r²SCAN predicts that Zn₂SiSe₄ (I-42m, no. 121) has an electron DOS effective mass of 0.24 mₑ, an effective density of states in the conduction band at 300 K of 2.9e+18 per cm³, an energy difference between the first and second conduction bands of 0.68 eV, an effective mass of holes of 0.91 mₑ, a DOS effective mass m*_DOS (holes) of 1.5 mₑ and a VB effective density of states at 300 K of 4.5e+19 per cm³.
HSE predicts that lacunar spinel GaV₄Se₈ (F-43m, no. 216) has an electron DOS effective mass of 4.7 mₑ, an effective density of states in the conduction band at 300 K of 2.6e+20 per cm³, an effective mass of holes of 1.3 mₑ, a DOS effective mass m*_DOS (holes) of 2.5 mₑ and a VB effective density of states at 300 K of 1e+20 per cm³.
r²SCAN+rVV10 gives Li₂HgSiTe₄ (I-42m, no. 121) an electron DOS effective mass of 0.21 mₑ, an effective density of states in the conduction band at 300 K of 2.4e+18 per cm³, an energy difference between the first and second conduction bands of 1.08 eV, an effective mass of holes of 0.90 mₑ, a DOS effective mass m*_DOS (holes) of 3.2 mₑ and a VB effective density of states at 300 K of 1.4e+20 per cm³.
r²SCAN+U predicts that double perovskite Sr₂CrTaO₆ has an electron DOS effective mass of 1.7 mₑ, an effective density of states in the conduction band at 300 K of 5.8e+19 per cm³, an energy offset of the next same-spin conduction band of 0.44 eV, an effective mass of holes of 2.5 mₑ, a DOS effective mass m*_DOS (holes) of 4.1 mₑ and a VB effective density of states at 300 K of 2.1e+20 per cm³.
r²SCAN gives Rb₂Pd₄U₆S₁₇ (P4/mnc, no. 128) an electron DOS effective mass of 3.0 mₑ, an effective density of states in the conduction band at 300 K of 1.3e+20 per cm³, an energy offset of the next same-spin conduction band of 0.00 eV, a spin splitting between the conduction band edges of 0.38 eV, an effective mass of holes of 3.0 mₑ and a DOS effective mass m*_DOS (holes) of 1.5 mₑ.
r²SCAN predicts that NaEuAs2O7 (C2) has an electron DOS effective mass of 11 mₑ, an effective density of states in the conduction band at 300 K of 9e+20 per cm³, an energy offset of the next same-spin conduction band of 3.30 eV, a spin splitting between the conduction band edges of 3.27 eV, an effective mass of holes of 7.2 mₑ and a DOS effective mass m*_DOS (holes) of 5.0 mₑ.
r²SCAN+rVV10 gives C₁₁H₁₉NO₈ (P2₁, no. 4) an electron DOS effective mass of 14 mₑ, an effective density of states in the conduction band at 300 K of 1.3e+21 per cm³, an energy difference between the first and second conduction bands of 0.00 eV, an effective mass of holes of 47 mₑ, a DOS effective mass m*_DOS (holes) of 16 mₑ and a VB effective density of states at 300 K of 1.5e+21 per cm³.
r²SCAN+rVV10 gives CsTl2AgCl4 (Cmcm) an electron DOS effective mass of 1.5 mₑ, an effective density of states in the conduction band at 300 K of 4.6e+19 per cm³, an energy difference between the first and second conduction bands of 0.41 eV, an effective mass of holes of 1.3 mₑ, a DOS effective mass m*_DOS (holes) of 1.8 mₑ and a VB effective density of states at 300 K of 6e+19 per cm³.
r²SCAN+rVV10 gives C26H20B2Cl2N4O4 (P-1) an electron DOS effective mass of 9.5 mₑ, an effective density of states in the conduction band at 300 K of 7.3e+20 per cm³, an energy difference between the first and second conduction bands of 1.89 eV, an effective mass of holes of 4.0 mₑ, a DOS effective mass m*_DOS (holes) of 5.1 mₑ and a VB effective density of states at 300 K of 2.9e+20 per cm³.
r²SCAN+rVV10 predicts that C₆H₆N₂OS₂ (P2₁, no. 4) has an electron DOS effective mass of 9.5 mₑ, an effective density of states in the conduction band at 300 K of 7.4e+20 per cm³, an energy difference between the first and second conduction bands of 0.13 eV, an effective mass of holes of 8.4 mₑ, a DOS effective mass m*_DOS (holes) of 7.0 mₑ and a VB effective density of states at 300 K of 4.6e+20 per cm³.
r²SCAN+rVV10 predicts that Cs₃La₂CeTe₆ (C2/m, no. 12) has an electron DOS effective mass of 14 mₑ, an effective density of states in the conduction band at 300 K of 1.3e+21 per cm³, an energy offset of the next same-spin conduction band of 0.00 eV, a spin splitting between the conduction band edges of 0.07 eV, a DOS effective mass m*_DOS (holes) of 17 mₑ and a VB effective density of states at 300 K of 1.8e+21 per cm³.
r²SCAN+rVV10 gives Cs3CePm3S8 (R-3m) an electron DOS effective mass of 28 mₑ, an effective density of states in the conduction band at 300 K of 3.7e+21 per cm³, an energy difference between the first and second conduction bands of 0.16 eV, an effective mass of holes of 1.2 mₑ, a DOS effective mass m*_DOS (holes) of 2.8 mₑ and a VB effective density of states at 300 K of 1.2e+20 per cm³.